Calculated properties

Al1 Bi1 O3 (Pcca); r2SCAN; F_vib(50 K): 69 meV/atom; F_vib(100 K): 67 meV/atom; F_vib(200 K): 56 meV/atom; F_vib(298 K): 38 meV/atom; F_vib(600 K): -52 meV/atom; F_vib(1000 K): -226 meV/atom
Cl3 Cs1 Mg1 (P63/mmc); r2SCAN and r2SCAN+rVV10; clamped-ion dielectric permittivity ε(∞): 2.68; lattice contribution to the static dielectric constant: 3.62; index of refraction: 1.64; optical anisotropy Δn: 0.008; electronic zero-frequency reflectivity R(0): 0.059; optical polarizability: 11.8 Å³ per formula unit
Mg2HfTiN4 (P2/m), holes; HSE06 + spin-orbit coupling; S (600 K, doping 1e+18 cm⁻³): 608 μV/K; S (600 K, doping 1e+19 cm⁻³): 412 μV/K; S (600 K, doping 1e+20 cm⁻³): 237 μV/K; S (600 K, doping 1e+21 cm⁻³): 117 μV/K
O8 Pd3 Sr2 (R-3m), electrons as charge carriers; HSE06 + spin-orbit coupling; S (300 K, doping 1e+18 cm⁻³): -716 μV/K; S (300 K, doping 1e+19 cm⁻³): -518 μV/K; S (300 K, doping 1e+20 cm⁻³): -320 μV/K; S (300 K, doping 1e+21 cm⁻³): -124 μV/K
Cu2 Na2 S4 Zr1 (C2/m); r2SCAN; shortest Cu–S bond length: 2.27 Å; shortest Zr–S bond length: 2.60 Å; shortest Na–S bond length: 2.86 Å
MnGeSe3 (R-3), at 300 K; r2SCAN+rVV10; median mean free path of heat-carrying phonons: 36 nm; median heat-carrier speed: 2.0 km s⁻¹; median relaxation time of heat-carrying phonons: 15 ps
WSe2 (P-6m2); r2SCAN and r2SCAN+rVV10; wavenumber of the highest-lying longitudinal polar phonon: 309 cm^-1
cubic LiZnSb, hole-type charge carriers; r2SCAN + spin-orbit coupling (remark: The undoped crystal's own electrons and holes change the coefficient by 10 μV/K or more up to 10¹⁸ per cm³ at 900 K, and the second set's often at heavier doping and lower temperature too. Those values hang on the gap, and on giving electrons and holes the same relaxation time. r2SCAN usually makes a gap too narrow. HSE06 gives these bands a gap of 1.17 eV); maximum power factor per unit relaxation time (PF/τ) for Seebeck magnitudes ≥ 100 μV/K at 600 K: 15 ×10¹⁰ W/(m K² s); maximum power factor per unit relaxation time (PF/τ) for Seebeck magnitudes ≥ 100 μV/K at 900 K: 33 ×10¹⁰ W/(m K² s)
Cs2 F6 Ga1 Na1 (R-3m), hole-type charge carriers; r2SCAN + spin-orbit coupling (remark: The holes are so heavy that they may hop rather than move in bands, which the calculation assumes); S (900 K, doping 1e+18 cm⁻³): 943 μV/K; S (900 K, doping 1e+19 cm⁻³): 745 μV/K; S (900 K, doping 1e+20 cm⁻³): 547 μV/K; S (900 K, doping 1e+21 cm⁻³): 349 μV/K
langasite-type Ba3Fe3TaSi2O14; r2SCAN+U; 298 K rms displacement ⟨u_c²⟩^(1/2) of silicon atoms: 0.075 Å; square root of the mean-square displacement (MSD) of Si along an axis normal to c at 298 K: 0.077 Å; 298 K rms displacement ⟨u_c²⟩^(1/2) of oxygen atoms: 0.100 Å; square root of the mean-square displacement (MSD) of O along an axis normal to c at 298 K: 0.108 Å
Al1 Ge1 Te1 (R-3m), T = 300 K; r2SCAN+rVV10; frequency at 50% cumulative lattice thermal conductivity for 100 nm grains: 74 cm^-1; frequency at 90% cumulative lattice thermal conductivity for 100 nm grains: 120 cm^-1
CsNa2Cl3·2H2O (C2/c); r2SCAN; Cs rms displacement from equilibrium along a, ⟨u_a²⟩^(1/2), at 298 K: 0.160 Å; r.m.s. amplitude of vibration of cesium parallel to the b axis at 298 K: 0.169 Å; 298 K rms displacement ⟨u_c²⟩^(1/2) of cesium atoms: 0.201 Å; Na rms displacement from equilibrium along a, ⟨u_a²⟩^(1/2), at 298 K: 0.150 Å; r.m.s. amplitude of vibration of sodium parallel to the b axis at 298 K: 0.164 Å; 298 K rms displacement ⟨u_c²⟩^(1/2) of sodium atoms: 0.156 Å
Sr2GdO4 (Pbam); r2SCAN; one-dimensional r.m.s. amplitude of vibration of strontium atoms at 0 K: 0.039 Å; one-dimensional r.m.s. amplitude of vibration of gadolinium atoms at 0 K: 0.031 Å; one-dimensional r.m.s. amplitude of vibration of oxygen atoms at 0 K: 0.061 Å
B2 In2 Mg1 O6 (P-1), T = 600 K; r2SCAN; frequency at 50% cumulative lattice thermal conductivity for 100 nm grains: 70 cm^-1; frequency at 90% cumulative lattice thermal conductivity for 100 nm grains: 259 cm^-1
beta-SrCN2; HSE06; clamped-ion dielectric permittivity ε(∞): 2.96; index of refraction: 1.72; optical anisotropy Δn: 0.415; electronic zero-frequency reflectivity R(0): 0.070; optical polarizability: 6.48 Å³ per formula unit
I5 K1 Tl4 (Immm); r2SCAN+rVV10; first moment of the normalized potassium partial phonon density of states: 107 cm^-1; first moment of the normalized thallium partial phonon density of states: 41 cm^-1; first moment of the normalized iodine partial phonon density of states: 56 cm^-1
BaGaGeH (P3m1); r2SCAN; highest phonon frequency ω_max: 1305 cm^-1; zone-center wavenumber νLO of the highest longitudinal mode: 1287 cm^-1; phonon band centre: 347 cm^-1; ΘD from the first moment of the phonon DOS: 665 K; largest phonon band gap: 623 cm^-1; zero-point energy correction: 64.5 meV/atom
NaYP2O7 (P21); r2SCAN (remark: signs depend on the cell's orientation); second harmonic generation (SHG) coefficient d22: -0.87 pm/V; second harmonic generation (SHG) coefficient d23: 0.47 pm/V; second harmonic generation (SHG) coefficient d16: 0.45 pm/V; second harmonic generation (SHG) coefficient d14: 0.09 pm/V
Ir1 Sb1 Te1 (P213); r2SCAN; ΔHf: -0.48 eV atom⁻¹
Na2 Pt1 S2 (Cmc21), T = 300 K; r2SCAN; median mean free path of heat-carrying phonons: 12 nm; median heat-carrier speed: 2.3 km s⁻¹; median relaxation time of heat-carrying phonons: 4.9 ps
La1 Na1 Se2 (R-3m), T = 300 K; r2SCAN+rVV10; frequency at 50% cumulative lattice thermal conductivity for 100 nm grains: 67 cm^-1; frequency at 90% cumulative lattice thermal conductivity for 100 nm grains: 132 cm^-1
Rh1 Sc1 Si2 (Pnma); r2SCAN; resistivity temperature coefficient α at 300 K: 0.40 % per K; resistivity ρ at T = 77 K: 4.3 uOhm cm; resistivity of a 8 nm nanowire along the most favorable of the three axes at 300 K: 40 uOhm cm; current-weighted carrier mean free path ℓ (300 K): 9.7 nm; τ_Drude (300 K): 18 fs; κe (Wiedemann–Franz, 300 K): 18 W/(m·K)
ZnInGaTe4 (I-4); r2SCAN+rVV10 (remark: without LO-TO splitting); highest phonon wavenumber at q = 0 (without LO–TO splitting): 211 cm^-1
Co4 Cu1 In1 Se8 (F-43m); r2SCAN; max. thickness-shear k²: 0.5 %; maximum e31,f: 0.21 C/m²; maximum harvesting FOM (e31,f)²/(ε_0ε_r): 0.28 GPa